Computed values

S on O's site next to a vacancy of O in α-quartz SiO2 in P3221 (net spin 1 μB at charge -1 and 0 μB at charge -2, in a metastable form at charge -1) was studied in DFT-r2SCAN (remark: the same atoms are lower as another defect; it has rearranged away from the named sites; one vibration describes it poorly; from an extrapolated curve; such values missed their lab check), where its electron–phonon coupling strength (Huang–Rhys factor) in charge state -2, from the geometry of charge state -1 equals 70.
The point defect Hg_Hf in monoclinic hafnia (N↑ − N↓ equivalent to 0 μB at q = 0 and 1 μB at q = -1) was studied in HISS (remark: a lower electronic state was found; one vibration describes it poorly; such values missed their lab check), where its electron–phonon coupling strength (Huang–Rhys factor) in charge state 0, from the geometry of charge state -1 equals 29, its 1D effective phonon energy ħΩ, charge 0, 0/-1 CCD equals 84 meV, its electron–phonon coupling strength (Huang–Rhys factor) in charge state -1, from the geometry of charge state 0 equals 170 and its 1D effective phonon energy ħΩ, charge -1, 0/-1 CCD equals 26 meV.